* intermetallic NbAu2 (P6/mmm), at 8 GPa: PBEsol+DMFT maximum long-time d-shell magnetic moment in the paramagnetic phase 0.105 μ_B, maximum short-time (τ = 0) d-shell moment 1.761 μ_B, effective mass enhancement 1.105
* Th4N4ClF3 (Cm): r²SCAN mean atomic volume 18 A^3/atom
* SrRuHgH6 (R3m): AM05 elastic stiffness constant C13 17.49 GPa, elastic stiffness constant C33 40.22 GPa, elastic stiffness constant C44 10.87 GPa, ν (Hill average) 0.265, longitudinal acoustic velocity (polycrystalline average) 3.210 km s⁻¹, v_t (polycrystal) 1.816 km s⁻¹
* Cs2TeS2 (Cmc2_1): r²SCAN (remark: doubtful) electron effective mass m* 0.61 m_e